* Cu2GeO3 (Cc): r²SCAN B<sub>0</sub> 81 GPa
* CsW<sub>2</sub>O<sub>6</sub> (Fd-3m, no. 227): r²SCAN computed band-gap energy 0.00 eV
* Ca<sub>2</sub>Rh<sub>3</sub>P<sub>3</sub> (Immm, no. 71), (116) surface: r²SCAN surface energy 1.10 J m-2
* CaPdSi (P2<sub>1</sub>/c, no. 14): revTPSS crystallographic density D<sub>x</sub> 5.05 g/cm3, DOS at the Fermi level 0.43 per eV per atom
* La3Pd4Al4 (Immm): r²SCAN crystallographic density D<sub>x</sub> 6.94 g/cm3, formation energy with respect to competing phases -14 meV/atom, cohesive energy per atom 4.74 eV/atom, DOS at the Fermi level 0.44 per eV per atom
* cubic perovskite CaHfO3 (Pm-3m): r2SCAN+rVV10 crystallographic density D<sub>x</sub> 6.55 g/cm3, cohesive energy per atom 7.02 eV/atom
* Ni<sub>3</sub>RhSi<sub>4</sub> (Pm, no. 6), (11-1) surface, no spin: r²SCAN surface energy 1.83 J m-2
* LuMn<sub>2</sub>Si<sub>2</sub> (I4/mmm, no. 139): r²SCAN largest atomic magnetic moment 2.34 Bohr magnetons, saturation magnetization 0.00 T, magnitude of the spin polarization at the Fermi level 0.00 %, E(lowest non-FM order) − E(FM) -32 meV per magnetic atom
* cesium strontium bromide (Pnma, no. 62), (010) surface: r2SCAN+rVV10 surface energy 0.27 J m-2
* ordered Pd<sub>3</sub>Cd<sub>0.5</sub>Zn<sub>1.5</sub> (P2<sub>1</sub>/m, no. 11): r²SCAN crystallographic density D<sub>x</sub> 10.67 g/cm3, formation energy with respect to competing phases 10 meV/atom, cohesive energy per atom 3.51 eV/atom, DOS at the Fermi level 0.25 per eV per atom
* Mg2ZrIr3 (Cmmm): r²SCAN formation energy -0.70 eV/atom
* HfTi<sub>2</sub>O<sub>6</sub> (Pbcn, no. 60): r²SCAN magnetic moment 0.00 μ_B/atom